First-principles data

Pt2NiCu3 (I41/amd), (001) surface, 22.0 Å film by r²SCAN => mean nearest-neighbour distance 2.560 angstrom, slab thickness between the outermost nuclei 20.09 angstrom, shortest nearest-neighbor distance 2.533 angstrom
Hf2Zr5MoC4N4 (Fmm2, No. 42), close pair by GGA-PBEsol => D(E) averaged from about 0.4 eV below to about 0.4 eV above EF 0.276 states/eV per atom
TiSn3S6Se2 (P3m1, No. 156), neutral vacancy on the S sublattice (site 4 of 6), 36-atom cell by HSE06+D3(BJ) => calculated HOMO-LUMO energy gap ΔEHL 0.133 eV, net magnetic moment of the simulation cell (spin only) 2 Bohr magnetons, largest on-site spin moment 0.556 Bohr magnetons
Sc2ZrIr9 (P4/mmm, No. 123) by r2SCAN+D3(BJ)+SOC => D(E) averaged from about 0.4 eV below to about 0.4 eV above EF 0.858 states/eV per atom